Calculated properties

Task: estimate the HSE result for N substituting for O adjacent to an O monovacancy (N(O)–V(O)) in β-Ga2O3 in C2/m, No. 12 (charge +2, spin 1/2, on the O site with 4 Ga at a mean 2.01 Å and the O site with 3 Ga at a mean 1.87 Å, about C1 symmetry, nucleus: Ga with 3 O at 1.83 to 1.87 Å and 1 N at 1.90 Å, 1.9 Å from the atom with the most spin) (remark: the isotropic part lacks core polarization).
Answer: isotropic ⁶⁹Ga hyperfine coupling a -118 MHz and axial ⁶⁹Ga hyperfine coupling b (A∥ = a + 2b) 2.78 MHz

Q: What does r2SCAN on HSE06 geometries give for Fe substituting for Ga adjacent to a N monovacancy (Fe(Ga)–V(N)) in wurtzite GaN (charge +2, spin 2, about Cs symmetry, nucleus: Ga with 4 N at 1.94 to 1.96 Å, 3.09 Å from the atom with the most spin, mean of 2 alike) (remark: the isotropic part lacks core polarization; in a test radical the isotropic part was over 25% off the all-electron value)?
A: The isotropic ⁶⁹Ga hyperfine coupling a is 8.39 MHz and the axial ⁶⁹Ga hyperfine coupling b (A∥ = a + 2b) is 1.22 MHz.

Q: What does DD-PBE0 on HSE06 geometries give for Rh on Ga's site in InGaZnO4 in P2/m (Ga and Zn ordered in rows, charge +1, spin 1/2, about Cs symmetry, nucleus: Ga with 4 O at 1.88 to 1.91 Å, 3.15 Å from the atom with the most spin) (remark: the isotropic part lacks core polarization)?
A: The isotropic ⁶⁹Ga hyperfine coupling a is -6.92 MHz and the axial ⁶⁹Ga hyperfine coupling b (A∥ = a + 2b) is 0.35 MHz.

Q: What does HSE give for an As monovacancy adjacent to a Ga monovacancy (V(As)–V(Ga)) in zinc-blende GaAs in F-43m, No. 216 (charge +1, spin 1/2, about Cs symmetry, nucleus: Ga with 4 As at 2.44 to 2.48 Å, 2.45 Å from the atom with the most spin, mean of 2 alike) (remark: sensitive to the k-mesh; the isotropic part lacks core polarization)?
A: The isotropic ⁶⁹Ga hyperfine coupling a is -37.8 MHz and the axial ⁶⁹Ga hyperfine coupling b (A∥ = a + 2b) is 7.25 MHz.